First-principles data

[GGA-PBEsol] magnesium silicon arsenide, (112̄0)-oriented film, approximately 10 Å thick, indexed in the ordered unit cell, with P on the outermost As sites: avg. NN distance r_NN = 2.339 Å, out-of-plane distance between the outermost atoms = 8.850 Å, shortest interatomic distance between a substituted site and the remainder of the film = 2.115 Å
[r2SCAN+rVV10] rhombohedral In₂SeS [R3m], As_{S} (site 1 of 2), 1 out of 8 (remark: doubtful: it includes the strain energy of another functional's geometry): substitutional energy = 1.90 eV
[HSEsol] orthorhombic CaTi₂O₅ [Pmmn], (010) slab, 17.6 Å thick layer: electron affinity = 3.39 eV
[GGA-PBE] trigonal Sn₃SiGe₄ [P3m1], Snᵢ⁰, 32-atom supercell, elemental reference states: defect formation energy = 0.97 eV
[GGA-PBEsol] θ-Al2Cu [I4/mcm], Li substituting for Cu, 1 in 8: substitutional energy = 0.68 eV
[GGA-PBE] cubic Rh₂CdSn [Fm3̄m], (110) slab, 9.0 Å thick layer (remark: doubtful: it includes the strain energy of another functional's geometry): specific surface energy = 0.85 J m⁻²
[SevenNet-l3i5 (machine-learned potential)] tetragonal GeSi₅N₈ [I4̄], O_{N} (next to 1 Ge and 2 Si), 1 out of 16: substitutional energy = -0.90 eV
[PBEsol+D3(BJ)] alpha-cristobalite-like carbon dioxide, Sb_{C}, 12.5% Sb doping: total spin moment per cell = 1 μB, largest local spin magnetic moment μ_spin = 0.239 μB
[GGA-PBE] tetragonal HfSnGe₂O₈ [I4̄], Sn_{Ge}⁰ (site 1 of 2), simulation box of 24 atoms: average nearest-neighbor outward relaxation at the defect site = 0.173 Å, maximum change in position of a host atom = 0.180 Å
[r²SCAN] rhombohedral InAlO₃ [R3c], In_{Al}⁰, simulation box of 40 atoms: calculated widest gap in the density of states around E_F = 3.103 eV, calculated energy gap between occupied and unoccupied states = 3.103 eV
[GGA-PBE] trigonal lithium niobate, (112̄0) slab, 7.8 Å thick layer: electron affinity = 4.13 eV; vs observed: LiNbO3 (R3c): electron affinity 1.5 eV
[PBE+D4] trigonal InAlP₂ [P3m1], V_{Al}⁰ (site 1 of 2), 32-atom supercell, elemental reference states (remark: doubtful): defect formation energy = 4.72 eV
[HSE] W₂MoS₃Se₃, 2D form (remark: doubtful): electron affinity = 3.37 eV
[r²SCAN] face-centered tetragonal indium, Cd_{In}, 1 out of 27: substitutional energy = 0.13 eV
[DFT-LDA] orthorhombic bismuth selenochloride [Pnma], (001) slab, 7.8 Å thick layer: valence band maximum below the vacuum level = 6.27 eV
[PW91] CdI2-type magnesium iodide, 2D form, thickness of 2 layers (remark: doubtful: the result may have an error that comes from the set-up or the analysis): effective mass of electrons = 0.41 m0
[GGA-PBE] 3R-copper indium oxide, (112̄0) slab, 5.0 Å thick layer: valence band maximum below the vacuum level = 4.67 eV
[r²SCAN] chalcopyrite silver aluminum telluride, Sn_{Al}, 10% Sn doping: lattice constant a = 6.391 Å, cell length c = 12.24 Å, average of the 4 shortest interatomic distances from the doping site = 2.919 Å, ΔV/V (per-atom volumes) = 1.713 %
[GGA-PBEsol] lithium zinc nitride, (110)-oriented film, ~10 Å thick: electron affinity = 3.04 eV
[GGA-PBE] wurtzite indium antimonide, (101̄0) slab, 12.1 Å thick layer: avg. NN distance r_NN = 2.844 Å, geometric slab thickness excluding atomic radii = 10.13 Å, minimum nearest-neighbour distance = 2.792 Å
[GGA-PBEsol] BiFeO3 [R3c], (11-20) surface, 5.5 Å film (remark: not the ground state): density of states within about 0.2 eV of the Fermi energy = 0.538 states/eV per atom, spin polarisation near the Fermi level = -54.39 %
[vdW-DF2] B2 NiMn, (110) slab, 8.1 Å thick layer (remark: doubtful: it includes the strain energy of another functional's geometry): specific surface energy = 1.53 J m⁻²
[PBE+D3(BJ)] monoclinic Sn₄S₅Se₃ [Pm]: heat of formation = -0.48 eV per atom
[SevenNet-0 (machine-learned potential)] TaSi2 [I4/mmm], (110) surface, 9.3 Å film: specific surface energy = 1.22 J m⁻²
[TPSS] triclinic Sn₂S₃Se [P1], Al_{Sn} (site 3 of 4), 1 out of 8: calculated widest gap in the density of states around E_F = 0.522 eV, calculated energy gap between occupied and unoccupied states = 0.000 eV
[rev-vdW-DF2] monoclinic Al₃GaPAs₂Sb [Cm]: calculated bandgap = 0.84 eV
[PW91] orthorhombic CdZn₃O₄ [Amm2], V_{Zn}⁰ (site 2 of 2), simulation box of 32 atoms: total spin moment per cell = 1.925 μB, largest local spin magnetic moment μ_spin = 0.341 μB
[GGA-PBEsol] In3GaPSbAs2 [Pm]: ρ = 5.401 g cm⁻³, avg. NN distance r_NN = 2.535 Å, lattice constant a = 6.042 Å, unit-cell parameter b = 4.258 Å, cell length c = 8.567 Å, lattice parameter β (conventional cell) = 90.14 degrees
[GGA-PBEsol] orthorhombic SnSi₃CGe₃ [Pmm2], In_{Sn}, 1 out of 4: density of states within about 0.4 eV of the Fermi energy = 0.157 states/eV per atom
[PBE+D3(BJ)] MoTaS2Se2 [P-6m2], neutral Mo-on-Ta antisite, 24-atom cell, from the pure elements: defect formation energy = 0.55 eV
[PBE+D3(BJ)] CdZnTe2 [I-42d]: mean atomic volume = 31.7 Å³ per atom
[PBE+D3] monoclinic MgCdCl₄ [C2/m], Sb_{Cd}, 1 out of 6: total spin moment per cell = 1 μB, largest local spin magnetic moment μ_spin = 0.689 μB